r²SCAN predicts that Mn2Co2Ga3 in I4/mmm has a volume of 12.8 A^3/atom.

r²SCAN predicts that 2H-strontium nickelate has a volume of 11.9 A^3/atom.

r²SCAN gives NaPtAs in P213 a D_calc of 7.25 g/cm³, an E_coh of 3.76 eV per atom and a total DOS at the Fermi energy of 0.189 per eV per atom.

GGA-PBE gives Tm3Pt4Ge4 in Immm a shear elastic modulus of 64.1 GPa and a Young's modulus E of 166 GPa.

r2SCAN+rVV10 gives Cs3SbTe4 in I-43m a computed energy band gap of 1.01 eV.

r²SCAN predicts that La2VReO6 in P21/c has a volume of 12.6 A^3/atom.

r²SCAN gives PdIn2Te4 in I4/m a volume of 33.6 A^3/atom.

GGA-PBE gives Al4Si2C5 in R-3m a volume of 11.2 A^3/atom.

r2SCAN+rVV10 gives Ba2BiTe in P63/mmc a D_calc of 5.76 g/cm³, a formation energy ΔE_cp relative to the most competing phases of 66 meV atom⁻¹ and an E_coh of 3.92 eV per atom.

When CoB (Pnma) is measured, the band gap is 0 eV (a metal, no gap). r²SCAN gives CoB in Pnma a computed energy band gap of 0.00 eV.

r2SCAN+rVV10 gives FeVReO6 in P-421m a volume of 10.3 A^3/atom.

r²SCAN gives CsRbTe in F-43m a D_calc of 3.40 g/cm³, a formation energy ΔE_cp relative to the most competing phases of 28 meV atom⁻¹ and an E_coh of 2.45 eV per atom.

r²SCAN predicts that NaRuO2 in C2/m has a largest atom-resolved magnetic moment of 0.65 Bohr magnetons and an absolute value of the spin polarization at E_F of 100 %.

r2SCAN+rVV10 predicts that Cu5SbS4 in Cmc21 has an E_form of -0.21 eV per atom.

r2SCAN+U gives CaFeF5 in C2/c a volume increase of the Li-filled structure relative to the unfilled host of 7.6 %, an average Li intercalation voltage of 2.89 V, a mean binding energy of lithium atoms occupying interstitial voids of 2.89 eV per atom, an incorporated Li content x (atoms/f.u.) of 1 and an E_hull of the Li-filled phase (that phase excluded from the hull) of 81 meV atom⁻¹.

r2SCAN+U predicts that Ni12Fe7O24 in C2/m has a volume of 10.1 A^3/atom.

HSE gives Co3F10 in P-1 a bandgap calculated with the HSE06 hybrid functional of 3.10 eV.

GW (G0W0 from r2SCAN) predicts that Lu2NbO5(OH) in P21 has a computed energy band gap of 5.92 eV.

r²SCAN gives GdIn3O6 in P-3m1 a largest atom-resolved magnetic moment of 6.86 Bohr magnetons, a J_s of 0.00 T and a FM stabilisation energy against the most favourable competing order of -4 meV per magnetic atom.

r2SCAN+U gives LiMgFeF6 in Cmm2 an E_form of -3.15 eV per atom.

DFT-LDA predicts that KHgBi in Pnma has a volume of 30.2 A^3/atom.

r2SCAN+rVV10 predicts that TiRuO4 in I41md has a D_calc of 5.63 g/cm³, an E_coh of 6.10 eV per atom and a total DOS at the Fermi energy of 0.09 per eV per atom.

r²SCAN gives ScZrAsTe in R3m an E_form of -1.37 eV per atom.

r²SCAN gives Cs2RbScAs2O6 in P-3m1 an E_form of -2.08 eV per atom.

HSE predicts that Zn3Te2I2 in Fmm2 has a computed minimum direct energy gap of 2.59 eV.

DD-r2SCANH with spin-orbit coupling predicts that kyawthuite (bismuth antimonate) has a computed energy band gap of 4.94 eV.

r²SCAN predicts that Ba3In2As4 in C2/c has a magnetization M of 0.00 μB/atom.

r²SCAN gives NaCr5S8 in P2/m a FM stabilisation energy against the most favourable competing order of -13 meV per magnetic atom.

HSE predicts that Na4La2(CO3)5 in Cmc21 has a computed energy band gap of 6.67 eV.

r²SCAN predicts that MnPtReO7 in C2/m has an E_form of -1.41 eV per atom.

r2SCAN linear response gives AlV2O4 in I41md (transition: Néel) a molecular-field Néel point from a linear-response calculation of 1074 K, a paramagnetic Curie temperature θ_p from linear-response theory of -542 K, a magnon bandwidth from linear-response theory of 317 meV and a spin-wave velocity v_sw from linear-response theory of 60.8 km/s.

r²SCAN predicts that In4Sn3O12 in P-1 has a magnetization M of 0.00 μB/atom.